Calculated properties

When triclinic Ge4RuP4 (P1) (+3% (001) biaxial strain, out-of-plane dimension fixed) is calculated with r2SCAN (remark: without LO-TO splitting), the top zone-centre optical mode is 389 cm-1. When LuRhPtAu (Pmmm) (on the lattice of ScRhPtAu) is calculated with HSE06, the lowest Γ-point phonon frequency excluding acoustic modes (imaginary reported as negative) is 112.9 cm-1.